- Ti₂Al₃C₄ (titanium aluminum carbide) [P6₃/mmc, no. 194]: GGA-PBEsol formation energy from the elements -0.43 eV per atom
- AgAuSn8 [C222]: GGA-PBE formation energy from the elements 0.01 eV per atom
- SnCdO₂ (tin cadmium oxide), freestanding sheet: MACE-MPA-0 (machine-learned potential) formation energy from the elements -1.08 eV per atom
- antiperovskite Sc3InN [Pm-3m]: GGA-PBEsol (remark: doubtful: it includes the strain energy of another functional's geometry) formation energy from the elements -1.33 eV per atom
- NbW₃Si₈ (niobium tungsten silicide) [C2/m, no. 12]: GGA-PBEsol (remark: doubtful: it includes the strain energy of another functional's geometry) formation energy from the elements -0.47 eV per atom
- HgGa₂S₄ (mercury gallium sulfide) [Ama2, no. 40]: PET-MAD-S 1.6+D3(BJ) (machine-learned potential) formation energy from the elements -0.71 eV per atom
- CsLiTaNbO6 [R3m]: GGA-PBE (remark: doubtful: it includes the strain energy of another functional's geometry) formation energy from the elements -2.48 eV per atom
- ReMoS₃Se [P3m1, no. 156]: revPBE (remark: doubtful: it includes the strain energy of another functional's geometry) formation energy from the elements -0.40 eV per atom